Computed values

Al2TaNbO8 (space group Cm) by r²SCAN+rVV10 (remark: doubtful: it includes the strain energy of another functional's geometry) → formation energy referenced to the Cmc21 phases of AlTaO4 and AlNbO4 1.302 meV/atom